Calculated properties

We ran LDA on Fe3Co3Si2 (space group R3m, #160) and found that its average DOS within approximately ±0.2 eV of the Fermi level is 0.804 states/eV per atom, its spin polarization near the Fermi level is -35.99 % and its max. atomic spin moment m_s is 2.484 μB.

We ran WC on CaAgZn (space group C2/m, #12) and found that its average DOS within approximately ±0.2 eV of the Fermi level is 0.552 states/eV per atom.

We ran PBE on SrAg2Hg (space group Cmcm) (+2.4% uniaxial strain along [001]) and found that its average DOS within approximately ±0.2 eV of the Fermi level is 0.413 states/eV per atom and its uniaxial tensile stress (negative in compression) is 0.615 GPa.

When TaW2Mo (space group Pmmm, #47) is calculated with r²SCAN, the average DOS within approximately ±0.2 eV of the Fermi level is 0.379 states/eV per atom and the average band velocity magnitude at E_F is 7.837 10⁵ m/s.

We ran r²SCAN on CeScSi-type GdTiGe (-1% biaxial strain in the (001) plane) and found that its average DOS within approximately ±0.2 eV of the Fermi level is 0.360 states/eV per atom, its spin polarization near the Fermi level is 25.65 % and its max. atomic spin moment m_s is 7.038 μB.

When SiIn (space group P63mc) is calculated with PBE, the average DOS within approximately ±0.2 eV of the Fermi level is 0.517 states/eV per atom, the average band velocity magnitude at E_F is 7.273 10⁵ m/s and the energy relative to the I-4m2 phase is 54.21 meV atom⁻¹.

We ran PBEsol on Ca2Pd2Ge (space group Fdd2) (+0.5% biaxial strain in the (100) plane) and found that its average DOS within approximately ±0.2 eV of the Fermi level is 0.335 states/eV per atom, its strain-induced change in total energy is 0.251 meV atom⁻¹ and its mean in-plane stress σ_∥ (positive = tensile) is 0.442 GPa.

When γ-Ni is calculated with PBE, the average DOS within approximately ±0.2 eV of the Fermi level is 1.660 states/eV per atom, the average band velocity magnitude at E_F is 2.868 10⁵ m/s, the spin polarization near the Fermi level is -79.17 % and the max. atomic spin moment m_s is 0.722 μB. Measurements on it find an ordered moment of 0.6 μB (fcc, for Ni, 0 K, neutron diffraction).

When a sheet of WAsBr (+1% biaxial strain in its plane) is calculated with PBEsol (remark: doubtful), the average DOS within approximately ±0.2 eV of the Fermi level is 0.259 states/eV per atom.

We ran LDA on ordered W0.8Mo0.2C (space group Cm, #8) (-1% uniaxial strain along [010]) and found that its average DOS within approximately ±0.2 eV of the Fermi level is 0.164 states/eV per atom.

We ran rVV10 on TiC (space group P3m1) and found that its average DOS within approximately ±0.2 eV of the Fermi level is 0.520 states/eV per atom.

We ran PBEsol on FeCoPtNi (space group Pmmm, #47) (-1.2% biaxial strain in the (010) plane) and found that its average DOS within approximately ±0.2 eV of the Fermi level is 0.720 states/eV per atom, its average band velocity magnitude at E_F is 3.741 10⁵ m/s, its spin polarization near the Fermi level is -37.89 %, its max. atomic spin moment m_s is 2.838 μB, its strain-induced change in total energy is 3.262 meV atom⁻¹ and its mean in-plane stress σ_∥ (positive = tensile) is -3.605 GPa.

We ran PW91 on Pt2Rh (space group P-3m1, #164) and found that its average DOS within approximately ±0.2 eV of the Fermi level is 1.921 states/eV per atom and its average band velocity magnitude at E_F is 3.473 10⁵ m/s.

When AuInSn3 (space group Cc) (-1% uniaxial strain along [001]) is calculated with r²SCAN, the average DOS within approximately ±0.2 eV of the Fermi level is 0.379 states/eV per atom, the strain-induced change in total energy is 0.379 meV atom⁻¹ and the uniaxial tensile stress (negative in compression) is -0.477 GPa.

We ran PBE on PtSi (space group Fm-3m, #225) and found that its average DOS within approximately ±0.2 eV of the Fermi level is 0.431 states/eV per atom, its average band velocity magnitude at E_F is 9.244 10⁵ m/s, its Hill shear modulus is 26.47 GPa, its Young's modulus (Voigt–Reuss–Hill average) is 75.39 GPa and its energy relative to the Pnma phase is 340.2 meV atom⁻¹.

When PtMoTe4 (space group P-6m2, #187) (+1% biaxial strain in the (0001) plane) is calculated with LDA, the average DOS within approximately ±0.2 eV of the Fermi level is 0.499 states/eV per atom.